DFT results

[LAK on r2SCAN geometries] InGaZnO4 (amorphous, low density, 5.24 g/cm³), O atom (bonded to 2 In and 2 Zn at 2.09 to 2.18 Å), pristine, quenched model 4 (remark: such values missed their lab check; a learned potential made the glass): ¹⁷O quadrupolar coupling constant C_Q = 3.08 MHz
[DFT-r2SCAN] α-quartz SiO2 (space group P3_221, trigonal), vacancy-mediated nitrogen diffusion on the oxygen sublattice, path: the lowest for long-range travel along one line, charge -1 (remark: a rival form or path lies close; not checked against measurements): lowest principal value of the elastic dipole difference, saddle point minus orientation-averaged ground state (positive = expansive) = -14.0 eV, ΔP_2 (ΔP_1 ≤ ΔP_2 ≤ ΔP_3), principal values of the saddle-point elastic dipole minus the orientation-averaged ground-state dipole, positive = expansive = 3.0 eV, max. principal value of the migration dipole tensor, transition state minus orientational average of the ground state (> 0 for expansion) = 7.4 eV